| Crystal | Symmetry | System | experiment | Functional | Remark | Result |
|---|---|---|---|---|---|---|
| alpha-MnS | - | (001) in-plane biaxial strain of +2.4%, no out-of-plane cell relaxation | unstrained MnS (α, Fm-3m): ordered moment 5 μB (for Mn, low temperature, neutron diffraction) | PBE | not the ground state | electronic density of states near the Fermi level (within about 0.2 eV) 0.454 states/eV per atom; average v_F 4.968 10⁵ m/s; spin polarization near E_F 11.00 %; max. atomic spin moment m_s 4.154 Bohr magnetons; elastic strain energy 7.064 meV per atom; mean in-plane stress (negative in compression) 2.494 GPa |
| InBSb2 | P3m1 | biaxial ε_∥ = +1.6%, (11-20) plane | - | PBE+D3(BJ) | - | electronic density of states near the Fermi level (within about 0.2 eV) 0.271 states/eV per atom; average v_F 4.931 10⁵ m/s |
| Pt2CoNi2Al5 | C2/m | under uniaxial strain of -1.6% in the [010] direction | - | PBEsol | - | electronic density of states near the Fermi level (within about 0.2 eV) 0.435 states/eV per atom; elastic strain energy 1.461 meV per atom; uniaxial stress (tension positive) -2.061 GPa |
| ZrBr | R-3m | +1.6% biaxial strain in the (0001) plane | - | r2SCAN+rVV10 | doubtful | electronic density of states near the Fermi level (within about 0.2 eV) 0.152 states/eV per atom |
| ZrHf2Si2Ge | Cmmm | at 15 GPa | - | rev-vdW-DF2 | - | electronic density of states near the Fermi level (within about 0.2 eV) 0.395 states/eV per atom |
| ZrTiPd2Si4 | Pm | -2% biaxial strain in the (100) plane | - | LDA | - | electronic density of states near the Fermi level (within about 0.2 eV) 0.322 states/eV per atom |
| rock salt ZrN | Fm-3m | under uniaxial strain of +2.25% in the [001] direction | - | r2SCAN | - | electronic density of states near the Fermi level (within about 0.2 eV) 0.324 states/eV per atom; average v_F 10.33 10⁵ m/s |
| TiSnS3Se | - | two-dimensional crystal | - | r2SCAN+rVV10 | - | electronic density of states near the Fermi level (within about 0.2 eV) 0.168 states/eV per atom |
| Li2AsCl | P-6m2 | - | - | LDA | - | electronic density of states near the Fermi level (within about 0.2 eV) 0.094 states/eV per atom |
| half-Heusler MgCuSb | F-43m | -0.75% biaxial strain in the (001) plane | - | WC | - | electronic density of states near the Fermi level (within about 0.2 eV) 0.139 states/eV per atom |
| BaSrFeBiSe6 | F-43m | at 1 GPa | - | PBE | - | electronic density of states near the Fermi level (within about 0.2 eV) 0.868 states/eV per atom; spin polarization near E_F -24.93 %; max. atomic spin moment m_s 2.528 Bohr magnetons |
| α-Mg | - | - | - | r2SCAN | - | electronic density of states near the Fermi level (within about 0.2 eV) 0.361 states/eV per atom |